DFT (r2SCAN) run on Bi2 Ni1 Pt1 (space group P3̄m1, No. 164), (112̄0) face, t_film = 6.4 Å finished: E_surf = 0.80 J/m2
SevenNet-l3i5 (machine-learned potential) run on Cl1 Eu1 O3 Ti1 (space group C2/m, No. 12), (100) face, t_film = 9.3 Å finished: E_surf = 0.79 J/m2
DFT (r2SCAN) run on F6 K2 Na1 Sc1, slab cut parallel to the (100) plane, roughly 12 Å in thickness, outermost F sites occupied by Cl finished: calculated band gap = 4.82 eV
DFT (r2SCAN) run on Al1 Ga5 P1 Sb5 (space group P1, No. 1), neutral Al antisite on the Sb site (site 3 of 5), calculated in a cell of 24 atoms finished: average outward movement of the atoms coordinating the defect site = -0.110 Å, max. displacement of host atoms = 0.151 Å